rev-vdW-DF2 run on L12 TaIr₃ (Pm3̄m, #221), Ag replacing Ir, 1 in 24 (remark: doubtful: it includes the strain energy of another functional's geometry) finished: substitution energy E_sub = 2.03 eV
MACE-MPA-0 (machine-learned potential) run on orthorhombic Pb₂SSe (Pmmm, #47), Sb replacing Se (site 2 of 2), 1 in 6 finished: substitution energy E_sub = 1.73 eV
LDA run on orthorhombic cobalt diselenide, Al replacing Co, 1 in 8 (remark: doubtful: it includes the strain energy of another functional's geometry) finished: substitution energy E_sub = -0.51 eV
PET-OMat-S (machine-learned potential) run on Heusler MnFe₂Si, As replacing Fe, 1 in 16 finished: substitution energy E_sub = 2.42 eV
LDA run on Ti2InN (P63/mmc), B substituting for N, 1 in 8 (remark: doubtful: it includes the strain energy of another functional's geometry) finished: substitution energy E_sub = 3.14 eV
r2SCAN run on orthorhombic IrAl₃ (Pnma, #62), Si replacing Al (site 1 of 2), 1 in 24 (remark: doubtful: it relaxed to a cell whose proportions differ from the given one's by over 8%) finished: substitution energy E_sub = 0.99 eV
r2SCAN run on hexagonal Zr₃GeN₂ (P6₃/mmc, #194), Hf replacing Zr (3-fold site), 1 in 18 finished: substitution energy E_sub = 0.19 eV
HSE06 run on Pt2CuAl (P4/mmm), Si substituting for Al, 1 in 8 finished: substitution energy E_sub = 1.22 eV
HSE06 run on trigonal HgZn₃Se₂Te₂ (P3m1, #156), Mg replacing Zn (next to 4 Se), 1 in 12 finished: substitution energy E_sub = -1.20 eV
r2SCAN+rVV10 run on tetragonal TaMn₅Al₄ (P4/mmm, #123), Re replacing Mn (site 2 of 3), 1 in 20 (remark: doubtful: it includes the strain energy of another functional's geometry) finished: substitution energy E_sub = -0.46 eV
optPBE-vdW run on Pt4S3Se4Te (P1), As substituting for S (site 2 of 3), 1 in 6 (remark: doubtful: it includes the strain energy of another functional's geometry) finished: substitution energy E_sub = 0.31 eV
r2SCAN+SOC run on orthorhombic GeSi₈C (Imm2, #44), As replacing Si (site 5 of 8), 1 in 40 (remark: doubtful: it includes the strain energy of another functional's geometry) finished: substitution energy E_sub = 0.32 eV
HSE06 run on trigonal discandium carbide (P3̄m1, #164), Ca replacing Sc, 1 in 18 finished: substitution energy E_sub = 1.47 eV
HSE06 run on WO3 (P63/mcm), P substituting for O (next to 1 W), 1 in 18 (remark: doubtful: it includes the strain energy of another functional's geometry) finished: substitution energy E_sub = 5.64 eV
HSE06 run on cubic AuNiSb (F4̄3m, #216), Ag replacing Au, 1 in 8 finished: substitution energy E_sub = 0.12 eV
SevenNet-0 (machine-learned potential) run on rhombohedral Co₈Ge₅Si₃ (R3, #146), Pd replacing Co (site 4 of 4), 1 in 16 finished: substitution energy E_sub = 0.16 eV
BEEF-vdW run on tetragonal CaAl₄ (I4/mmm, #139), Sc replacing Ca, 1 in 9 finished: substitution energy E_sub = 0.80 eV
r2SCAN run on Ta2NbMoS8 (Pmm2), Br substituting for S (next to 2 Mo and 1 Ta), 1 in 16 (remark: doubtful: it includes the strain energy of another functional's geometry) finished: substitution energy E_sub = -0.10 eV
PET-OMat-S (machine-learned potential) run on 1T-PtSe2 (P-3m1), Zr substituting for Pt, 1 in 9 (remark: doubtful: it includes the strain energy of another functional's geometry) finished: substitution energy E_sub = -1.64 eV
PBEsol run on ScMn3Ni8 (P3m1), Cu substituting for Ni (site 1 of 4), 1 in 24 finished: substitution energy E_sub = 0.31 eV
HSE06 run on RbSe (P31m), Te substituting for Se (site 2 of 2), 1 in 18 (remark: doubtful: it includes the strain energy of another functional's geometry) finished: substitution energy E_sub = 0.20 eV
LDA run on IrPd3Al4 (R3), Ga substituting for Al (next to 6 Al, 2 Ir and 5 Pd), 1 in 16 (remark: doubtful: it includes the strain energy of another functional's geometry) finished: substitution energy E_sub = 0.64 eV
HSE06 run on tetragonal PdZnIn₄ (P4/mmm, #123), Al replacing In, 1 in 16 (remark: doubtful: it includes the strain energy of another functional's geometry) finished: substitution energy E_sub = 0.09 eV
r2SCAN run on orthorhombic InGaBAs₃ (Imm2, #44), Sn replacing In, 1 in 5 finished: substitution energy E_sub = 1.10 eV